Simulation summary

r2SCAN meta-GGA run on Bi3AlGa3As (No. 6), on the lattice of Ga3AlSb3As finished: density of states within about 0.2 eV of the Fermi energy = 0.041 states/eV per atom